DFT results

| formula | space group | system | theory | result |
|---|---|---|---|---|
| CdZnO2 | Cm | at 12 GPa | HSEsol | calculated band gap 1.53 eV |
| GaAlP2 | R3m | under biaxial strain of +1% in the (11-20) plane | MACE-MPA-0 (machine-learned potential) | energy relative to the unstrained cell 2.180 meV/atom; mean in-plane stress, positive in tension 1.672 GPa |
| HfZrN2 | P-6m2 | biaxially strained by +2.4% in the (0001) plane, cell otherwise fixed | DFT-LDA | density of states within about 0.2 eV of the Fermi level 0.263 states/eV per atom; energy relative to the unstrained cell 27.80 meV/atom; mean in-plane stress, positive in tension 15.53 GPa |
| KLi2BN2 | I4/mmm | under biaxial strain of +1.5% in the (110) plane | HSE06@PBE | calculated band gap 4.70 eV |